Relaxed structures from a DFT study of the step Si2H6(g) → SiH3* + SiH3* (at two neighbouring top atoms (bare Si and bare Si)) on otherwise H-covered Si(111)

They can include metastable forms, forms that only their symmetry keeps from distorting, and reference structures, such as a clean host or a free molecule. Many lattices were held, and may come from another functional. Learned potentials proposed many of the starting structures, and made any amorphous part.

A slab (22 H and 74 Si atoms), relaxed in r2SCAN+rVV10 with the first 27 atoms held:
96
Lattice="11.5311 0 0 -5.7655 9.9862 0 0 0 25" pbc="T T F"
H 0 0 4.75
H 3.844 0 4.75
H 7.687 0 4.75
H -1.922 3.329 4.75
H 1.922 3.329 4.75
H 5.765 3.329 4.75
H -3.844 6.657 4.75
H 0 6.657 4.75
H 3.844 6.657 4.75
Si 0 0 6.24
Si 3.844 0 6.24
Si 7.687 0 6.24
Si -1.922 3.329 6.24
Si 1.922 3.329 6.24
Si 5.765 3.329 6.24
Si -3.844 6.657 6.24
Si 0 6.657 6.24
Si 3.844 6.657 6.24
Si 0 2.219 7.025
Si 3.844 2.219 7.025
Si 7.687 2.219 7.025
Si -1.922 5.548 7.025
Si 1.922 5.548 7.025
Si 5.766 5.548 7.025
Si -3.844 8.877 7.025
Si 0 8.877 7.025
Si 3.844 8.877 7.025
Si 0 2.219 9.374
Si 3.844 2.219 9.373
Si 7.688 2.219 9.373
Si -1.921 5.547 9.374
Si 1.922 5.547 9.374
Si 5.765 5.547 9.373
Si -3.843 8.877 9.373
Si 0.001 8.877 9.373
Si 3.844 8.877 9.373
Si 1.923 1.11 10.158
Si 5.767 1.109 10.158
Si 9.61 1.109 10.158
Si 0.001 4.437 10.161
Si 3.844 4.437 10.159
Si 7.688 4.438 10.158
Si -1.921 7.767 10.157
Si 1.923 7.767 10.158
Si 5.767 7.766 10.154
Si 1.924 1.111 12.51
Si 5.767 1.109 12.51
Si 9.61 1.109 12.509
Si 0.002 4.437 12.514
Si 3.844 4.435 12.511
Si 7.689 4.437 12.51
Si -1.92 7.767 12.509
Si 1.923 7.766 12.509
Si 5.769 7.765 12.503
Si 3.845 -0.001 13.293
Si -1.921 3.328 13.296
Si 1.923 3.328 13.306
Si 5.767 3.328 13.296
Si -3.841 6.657 13.292
Si 0.002 6.657 13.295
Si 3.848 6.656 13.286
Si -5.763 9.984 13.285
Si 1.923 9.985 13.295
Si 0.003 0.001 15.631
Si 3.845 -0.001 15.644
Si -1.917 3.324 15.647
Si 5.767 3.328 15.649
Si -3.84 6.656 15.643
Si 0.005 6.655 15.646
Si 3.846 6.654 15.634
Si 1.924 9.984 15.647
Si 1.919 3.328 15.662
Si -0.001 2.211 16.429
Si 3.847 2.216 16.413
Si 7.691 2.216 16.409
Si -1.918 5.545 16.408
Si 5.768 5.549 16.404
Si 1.928 5.551 16.424
Si -3.844 8.877 16.402
Si 0.001 8.875 16.407
Si 3.85 8.873 16.397
H 3.862 2.204 17.908
H 7.694 2.214 17.905
H -1.925 5.552 17.903
H 5.768 5.555 17.9
H -3.848 8.882 17.898
H -0.003 8.877 17.903
H 3.857 8.872 17.891
Si -0.053 2.11 18.777
Si 1.983 5.676 18.761
H 11.014 0.765 19.204
H 2.221 7.086 19.163
H 1.303 2.341 19.338
H -0.982 3.13 19.326
H 3.081 4.834 19.302
H 0.696 5.228 19.35

A slab (22 H and 74 Si atoms), relaxed in rev-vdW-DF2 with the first 27 atoms held:
96
Lattice="11.5311 0 0 -5.7655 9.9862 0 0 0 25" pbc="T T F"
H 0 0 4.75
H 3.844 0 4.75
H 7.687 0 4.75
H -1.922 3.329 4.75
H 1.922 3.329 4.75
H 5.765 3.329 4.75
H -3.844 6.657 4.75
H 0 6.657 4.75
H 3.844 6.657 4.75
Si 0 0 6.24
Si 3.844 0 6.24
Si 7.687 0 6.24
Si -1.922 3.329 6.24
Si 1.922 3.329 6.24
Si 5.765 3.329 6.24
Si -3.844 6.657 6.24
Si 0 6.657 6.24
Si 3.844 6.657 6.24
Si 0 2.219 7.025
Si 3.844 2.219 7.025
Si 7.687 2.219 7.025
Si -1.922 5.548 7.025
Si 1.922 5.548 7.025
Si 5.766 5.548 7.025
Si -3.844 8.877 7.025
Si 0 8.877 7.025
Si 3.844 8.877 7.025
Si 0 2.219 9.382
Si 3.845 2.219 9.381
Si 7.688 2.219 9.381
Si -1.921 5.547 9.383
Si 1.922 5.547 9.382
Si 5.765 5.546 9.381
Si -3.842 8.878 9.381
Si 0.001 8.877 9.381
Si 3.844 8.877 9.381
Si 1.924 1.111 10.175
Si 5.767 1.109 10.177
Si 9.61 1.109 10.175
Si 0.001 4.437 10.178
Si 3.844 4.437 10.177
Si 7.688 4.438 10.176
Si -1.921 7.767 10.175
Si 1.923 7.767 10.175
Si 5.768 7.765 10.169
Si 1.925 1.111 12.535
Si 5.768 1.109 12.538
Si 9.61 1.109 12.535
Si 0.002 4.437 12.54
Si 3.845 4.435 12.537
Si 7.689 4.437 12.536
Si -1.919 7.767 12.535
Si 1.924 7.767 12.536
Si 5.77 7.764 12.527
Si 3.846 -0.001 13.33
Si -1.921 3.328 13.331
Si 1.924 3.328 13.341
Si 5.768 3.328 13.334
Si -3.84 6.657 13.329
Si 0.002 6.657 13.329
Si 3.85 6.656 13.32
Si -5.762 9.982 13.316
Si 1.924 9.985 13.333
Si 0.005 0.001 15.67
Si 3.846 0 15.689
Si -1.917 3.324 15.69
Si 1.92 3.328 15.704
Si 5.767 3.329 15.694
Si -3.839 6.656 15.688
Si 0.006 6.656 15.688
Si 3.848 6.655 15.674
Si 1.925 9.984 15.692
Si -0.001 2.21 16.477
Si 3.847 2.217 16.469
Si 7.691 2.217 16.465
Si -1.917 5.545 16.462
Si 5.768 5.55 16.46
Si 1.929 5.552 16.473
Si -3.844 8.877 16.457
Si 0.002 8.875 16.462
Si 3.853 8.874 16.45
H 3.861 2.205 17.977
H 7.695 2.215 17.974
H -1.924 5.552 17.971
H 5.767 5.557 17.969
H -3.851 8.883 17.967
H -0.003 8.876 17.972
H 3.861 8.87 17.957
Si -0.055 2.095 18.835
Si 1.985 5.684 18.821
H 2.222 7.107 19.222
H 10.999 0.74 19.256
H 1.315 2.316 19.399
H -0.985 3.128 19.389
H 3.092 4.835 19.365
H 0.685 5.233 19.409

A slab (22 H and 74 Si atoms), relaxed in PBEsol with the first 27 atoms held:
96
Lattice="11.5311 0 0 -5.7655 9.9862 0 0 0 25" pbc="T T F"
H 0 0 4.75
H 3.844 0 4.75
H 7.687 0 4.75
H -1.922 3.329 4.75
H 1.922 3.329 4.75
H 5.765 3.329 4.75
H -3.844 6.657 4.75
H 0 6.657 4.75
H 3.844 6.657 4.75
Si 0 0 6.24
Si 3.844 0 6.24
Si 7.687 0 6.24
Si -1.922 3.329 6.24
Si 1.922 3.329 6.24
Si 5.765 3.329 6.24
Si -3.844 6.657 6.24
Si 0 6.657 6.24
Si 3.844 6.657 6.24
Si 0 2.219 7.025
Si 3.844 2.219 7.025
Si 7.687 2.219 7.025
Si -1.922 5.548 7.025
Si 1.922 5.548 7.025
Si 5.766 5.548 7.025
Si -3.844 8.877 7.025
Si 0 8.877 7.025
Si 3.844 8.877 7.025
Si 0 2.219 9.373
Si 3.844 2.219 9.372
Si 7.688 2.219 9.373
Si -1.921 5.547 9.374
Si 1.922 5.547 9.374
Si 5.765 5.547 9.373
Si -3.843 8.877 9.373
Si 0.001 8.877 9.373
Si 3.844 8.876 9.373
Si 1.923 1.11 10.159
Si 5.767 1.109 10.158
Si 9.61 1.109 10.158
Si 0.001 4.437 10.161
Si 3.844 4.437 10.159
Si 7.688 4.438 10.158
Si -1.921 7.767 10.158
Si 1.923 7.767 10.158
Si 5.768 7.766 10.154
Si 1.924 1.112 12.511
Si 5.767 1.109 12.511
Si 9.61 1.109 12.51
Si 0.002 4.437 12.514
Si 3.844 4.435 12.512
Si 7.689 4.437 12.511
Si -1.92 7.767 12.51
Si 1.923 7.766 12.51
Si 5.769 7.765 12.505
Si 3.846 -0.001 13.296
Si -1.921 3.328 13.297
Si 1.923 3.328 13.307
Si 5.767 3.328 13.298
Si -3.84 6.656 13.295
Si 0.002 6.657 13.296
Si 3.848 6.656 13.289
Si -5.763 9.983 13.287
Si 1.923 9.985 13.297
Si 0.003 0.002 15.635
Si -1.917 3.324 15.648
Si 5.767 3.327 15.65
Si -3.839 6.655 15.647
Si 0.006 6.655 15.647
Si 3.846 6.655 15.637
Si -1.92 9.985 15.646
Si 1.925 9.984 15.648
Si 1.919 3.328 15.663
Si -0.001 2.212 16.433
Si 3.846 2.216 16.415
Si 7.691 2.217 16.409
Si -1.915 5.544 16.41
Si 5.768 5.548 16.406
Si 1.928 5.551 16.427
Si -3.844 8.877 16.404
Si 0.003 8.874 16.409
Si 3.85 8.874 16.402
H 3.857 2.207 17.924
H 7.695 2.215 17.919
H -1.918 5.547 17.919
H 5.766 5.551 17.915
H -3.848 8.882 17.913
H 0.001 8.876 17.918
H 3.855 8.875 17.91
Si -0.048 2.118 18.781
Si 1.978 5.666 18.767
H 11.009 0.762 19.216
H 2.204 7.091 19.179
H 1.323 2.349 19.345
H -0.981 3.154 19.334
H 3.092 4.825 19.312
H 0.68 5.197 19.355
